Q: What does r²SCAN give for trigonal Te?
A: The effective mass of electrons is 0.10 mₑ.
Measurements on it find an electron mass of 0.08 m_e.

Q: What does r²SCAN+D4 give for trigonal CaMg2As2 (P-3m1, No. 164)?
A: The effective mass of electrons is 0.39 mₑ.

Q: What does PBEsol give for rhombohedral ScGa2AlO6 (R-3, No. 148) (R-3-ordered, unlike-pair fraction 100%)?
A: The effective mass of electrons is 0.34 mₑ.

Task: estimate the PBE result for monoclinic ordered In0.8Ga0.2P0.8As0.2 (Cm, No. 8) ((001)-plane biaxial strain: +2%).
Answer: effective mass of electrons 0.04 mₑ

Task: estimate the PW91 result for trigonal Ga2AlN3 (P3m1, No. 156).
Answer: effective mass of electrons 0.19 mₑ

Task: estimate the PBE result for cubic KO4I (F-43m, No. 216).
Answer: effective mass of electrons 0.61 mₑ

Task: estimate the LDA result for tetragonal ordered Ge0.5Si2.5N4 (I-4, No. 82) (uniaxial strain ∥ [110]: -0.75%) (remark: doubtful).
Answer: effective mass of electrons 0.62 mₑ

Task: estimate the optB88-vdW result for trigonal Mg3STe2 (P-3m1, No. 164).
Answer: effective mass of electrons 0.25 mₑ